Cu₄Ni₂SiGeO₁₀ in Cm, no. 8 / HSE06 / magnetic moment 0.4 μB/atom